BEEF-vdW predicts that NbRuC (space group P3m1) has an enthalpy of formation of -0.1 eV atom⁻¹. r²SCAN predicts that Ga2AlBSb4 (space group P3m1) has an enthalpy of formation of 0.0 eV atom⁻¹. N12 gives Ta2AlB (space group P63/mmc) an enthalpy of formation of -0.6 eV atom⁻¹. RPA@r²SCAN gives TiPt2Cu (space group I4/mmm) an enthalpy of formation of -0.8 eV atom⁻¹. LDA predicts that Cs2H2S (space group C2/c) has an enthalpy of formation of -0.7 eV atom⁻¹. HSE gives Zr2MoMg (space group P4/mmm) (remark: doubtful: it includes the strain energy of another functional's geometry) an enthalpy of formation of 0.0 eV atom⁻¹. r²SCAN gives RbSc2Cl7 (space group Cmmm) an enthalpy of formation of -2.4 eV atom⁻¹. r²SCAN gives Ga3AlSb2As2 (space group Pm) an enthalpy of formation of -0.3 eV atom⁻¹.